At the HSE06 ΔSCF on r2SCAN+rVV10 geometries level, a surface Ge atom (bonded to 3 Ge, and to C of the adsorbate; 0.4 Å below the adsorbate-free surface's top heavy atom) beside reacted InMe3 (split into C2H6In (on Ge) and CH3 (on Ge)) on bare (100)-oriented germanium surface with asymmetric dimers in a primitive (2×2) pattern (at a coverage of 0.78/nm²) (remark: its lab check passed, but had no case like this; a 3p hole stands in for the 3d one; other products may be lower) shows a core-level Ge 3d5/2 binding energy (from the vacuum level of the adsorbate-free surface, calibrated to one measured line) of 33.79 eV and a core-level Ge 3d5/2 binding-energy shift (relative to the substrate's own line) of -0.04 eV.